Simulation summary

| Formula | Symmetry | Case | Functional | Remark | Result |
|---|---|---|---|---|---|
| zinc-blende ZnS | F4̄3m | silver–sodium defect pair (Ag_Zn–Na_Zn), most stable geometry for each charge state | DD-r2SCAN | not checked against measurements | acceptor level (0/−) above Ev 0.88 eV; pressure derivative of the (0/-1) level position above the valence-band maximum -15 meV/GPa; pressure dependence of the (0/-1) level depth below EC, d(EC − ET)/dP 76 meV/GPa |
| polar orthorhombic (Pca21) HfO2 with N on 3.12% of the anion sites and compensating vacancies on 1.56% of the O sites | - | (001) film at -2% biaxial strain, Hf32O61N2 cell, uniform polarization reversal with the polar and spacer layers swapping roles | LDA | the same calculation in r2SCAN+rVV10 missed its lab check; real films switch at far lower fields | intrinsic coercive field for forward switching, from the steepest slope of the energy path 16.1 MV/cm; intrinsic coercive field from max. dE/dP along the path, backward switching 12.0 MV/cm |